ThSi (space group Pnma, #62) by r²SCAN+rVV10 → theoretical density 8.94 g/cc, energy relative to competing phases -27 meV/atom, cohesive energy 6.31 eV atom⁻¹, D(EF) 0.55 per eV per atom [expt.: density = 9.03 g/cm³ (orthorhombic, theoretical density)]
Cu3WAsSe3 (space group Pma2) by r²SCAN → theoretical density 6.50 g/cc, energy relative to competing phases 2 meV/atom, cohesive energy 4.05 eV atom⁻¹
K₂Hf₃Pd₉As₃P₄ (space group Pm, #6) by r²SCAN+rVV10 → theoretical density 8.99 g/cc, energy relative to competing phases 28 meV/atom, cohesive energy 4.82 eV atom⁻¹, D(EF) 0.40 per eV per atom
GeSi₃₈BC₃₉As (space group P1, #1) by r²SCAN → theoretical density 3.36 g/cc, energy relative to competing phases 40 meV/atom, cohesive energy 6.34 eV atom⁻¹
Ni₁₁Mn₃O₁₆ (space group C2/m, #12) by r²SCAN+U → theoretical density 6.04 g/cc, energy relative to competing phases 17 meV/atom
CsNdTeSe (space group R3m, #160) by r²SCAN → theoretical density 5.24 g/cc, energy relative to competing phases 13 meV/atom
Zn₂InAsTe₂ (space group Pmn2₁, #31) by r²SCAN+rVV10 → theoretical density 5.67 g/cc, energy relative to competing phases 5 meV/atom, cohesive energy 2.82 eV atom⁻¹
LaBe₃CoAlO₇ (space group P31c, #159) by r²SCAN+U → theoretical density 4.85 g/cc, energy relative to competing phases 83 meV/atom
ordered Ca₄YNi₈Ge₀.₅Si₁.₅ (space group P2₁/c, #14) by r²SCAN → theoretical density 5.71 g/cc, energy relative to competing phases 81 meV/atom, cohesive energy 4.25 eV atom⁻¹, D(EF) 0.56 per eV per atom
W2Os5SiB2 (space group P4/mbm) by r²SCAN → theoretical density 18.30 g/cc, energy relative to competing phases -13 meV/atom, cohesive energy 7.60 eV atom⁻¹, D(EF) 0.38 per eV per atom
Tl₆La₄TiTa₄O₂₁ (space group P4/m, #83) by r²SCAN → theoretical density 7.10 g/cc, energy relative to competing phases 106 meV/atom, cohesive energy 6.15 eV atom⁻¹
Sr₄PdSe₃ (space group R-3m, #166) by r²SCAN → theoretical density 4.70 g/cc, energy relative to competing phases 67 meV/atom, cohesive energy 4.22 eV atom⁻¹
Pb₂BeSi₂O₇ (space group P-42₁m, #113) by r²SCAN → theoretical density 6.31 g/cc, energy relative to competing phases 33 meV/atom, cohesive energy 5.67 eV atom⁻¹
NbWC (space group P3m1, #156) by r²SCAN → theoretical density 12.09 g/cc, cohesive energy 7.66 eV atom⁻¹, D(EF) 0.354 per eV per atom
Ti₅Nb₄Pt₆B₁₈ (space group P-6m2, #187) by r²SCAN → theoretical density 9.57 g/cc, energy relative to competing phases 102 meV/atom, cohesive energy 6.65 eV atom⁻¹, D(EF) 0.30 per eV per atom
BaScSn (space group P4/nmm, #129) by r²SCAN+rVV10 → theoretical density 4.92 g/cc, energy relative to competing phases 24 meV/atom, cohesive energy 4.02 eV atom⁻¹, D(EF) 0.24 per eV per atom
TaVB₃ (space group Cmcm, #63) by r²SCAN → theoretical density 9.64 g/cc, energy relative to competing phases 19 meV/atom, cohesive energy 7.05 eV atom⁻¹, D(EF) 0.35 per eV per atom
LiMgFeCr₂NbO₈ (space group C2/m, #12) by r²SCAN → theoretical density 4.52 g/cc, energy relative to competing phases 77 meV/atom, cohesive energy 5.59 eV atom⁻¹
AlHf3N2 (space group P63/mmc) by r²SCAN → theoretical density 11.47 g/cc, energy relative to competing phases 31 meV/atom, cohesive energy 6.79 eV atom⁻¹, D(EF) 0.28 per eV per atom
Al₄BiSb₃ (space group I-42m, #121) by r²SCAN+rVV10 → theoretical density 4.75 g/cc, energy relative to competing phases 9 meV/atom, cohesive energy 3.40 eV atom⁻¹
LaRh2As (space group Pnma) by r²SCAN+rVV10 → theoretical density 9.41 g/cc, energy relative to competing phases 63 meV/atom, cohesive energy 5.67 eV atom⁻¹, D(EF) 0.47 per eV per atom
TiSnMoO7 (space group P21/m) by r²SCAN+rVV10 → theoretical density 5.02 g/cc, energy relative to competing phases 77 meV/atom, cohesive energy 5.79 eV atom⁻¹
Ca₇Y₈Mn₈GeNb₈O₄₈ (space group P1, #1) by r²SCAN → theoretical density 5.15 g/cc, energy relative to competing phases 31 meV/atom, cohesive energy 6.36 eV atom⁻¹
HfW₇ (space group Im-3m, #229) by r²SCAN → theoretical density 18.64 g/cc, energy relative to competing phases 80 meV/atom, cohesive energy 7.75 eV atom⁻¹, D(EF) 0.33 per eV per atom